rock-salt indium mononitride, (001)-oriented surface, film 20.9 angstroms in thickness / GGA-PBEsol / γ_surf 0.9 J/m2
ordered CdS₀.₈Se₀.₂ in Imm2, #44, (100)-oriented surface, film 6.2 angstroms in thickness / r²SCAN / electron affinity (EA) 4.0 eV
tetradymite-type Sb₂SeTe₂ in R3̄m, #166, neutral Sb vacancy, relative to the pure elements, supercell of 35 atoms / PBE+D3(BJ) / ΔEf 1.9 eV
ordered W₀.₂₅Mo₀.₇₅N in P6̄m2, #187, B-on-N substitution (next to 3 Mo and 3 W), site fraction 1/16 / GGA-PBEsol / lattice parameter along the a axis 2.846 Å / lattice constant c 11.35 Å / mean dopant–neighbour distance over the 6 closest atoms 2.181 Å / relative change in volume per atom 0.621 %
Sb₃ScSe₂Te₄, Ti-on-Sb substitution (site 2 of 3) in a sheet, site fraction 1/6 / HSE (remark: doubtful) / IP 5.2 eV
VTaC2 in R-3m, Nb substituting for Ta, 1 in 7 / AM05 / density of states N(E) averaged over approximately EF ± 0.4 eV 0.410 states/eV per atom
MoSeTe in P-3m1, sheet, 2 layers / HSE06@PBE / calculated lowest direct band-gap energy E_dir 1.767 eV
Bi₂CdO₆ in Pmn2₁, #31 / GGA-PBE / ΔEf -0.8 eV per atom